When hexagonal WSnS3Te (P-6m2) is calculated with PBE+D3(BJ), the formation energy is -0.44 eV/atom.

We ran LDA on cubic PdNiSi (F-43m) and found that its formation energy is -0.20 eV/atom.

When rhombohedral LiAlC2O6 (R-3) is calculated with MACE-MPA-0 (machine-learned potential), the formation energy is -2.11 eV/atom.

We ran PBEsol on tetragonal Cu2CdSiSe4 (I-4) and found that its formation energy is -0.35 eV/atom.

When tetragonal Fe2PtPd (P4/mmm) is calculated with PBE, the formation energy is -0.19 eV/atom.

When monoclinic Cu3Ga2AlO6 (C2/m) is calculated with PBE, the formation energy is -1.57 eV/atom.

When BaBiO2I (Cmcm) is calculated with PBE+D4, the formation energy is -1.98 eV/atom.

When tetragonal CSi9 (I-4) is calculated with PBEsol, the formation energy is 0.05 eV/atom.

We ran MACE-MPA-0 (machine-learned potential) on tetragonal PdCoNi6 (P4/mmm) and found that its formation energy is 0.02 eV/atom.

When cubic MgZnSc4O8 (F-43m) is calculated with PBE, the formation energy is -3.10 eV/atom.

We ran PBE on orthorhombic MnFe2Pt2Pd7 (Pmm2) and found that its formation energy is -0.17 eV/atom.

When rhombohedral Zn2AsBr (R3m) is calculated with LDA, the formation energy is -0.32 eV/atom.